Simulation summary

CoNiCu3 (Cm); GGA-PBEsol; shortest bond length from Cu to its first coordination sphere: 2.489 Å; longest center-to-vertex distance in the Cu coordination polyhedron: 2.541 Å
IrNi4CuAl4 (Cm); GGA-PBEsol; shortest bond length from Cu to its first coordination sphere: 2.478 Å; longest center-to-vertex distance in the Cu coordination polyhedron: 2.660 Å
Ag9Cu (C2/m); r2SCAN meta-GGA; shortest bond length from Cu to its first coordination sphere: 2.771 Å; longest center-to-vertex distance in the Cu coordination polyhedron: 2.916 Å
CuAsSe4 (C2/m); GGA-PBEsol; shortest bond length from Cu to its first coordination sphere: 2.499 Å; longest center-to-vertex distance in the Cu coordination polyhedron: 2.532 Å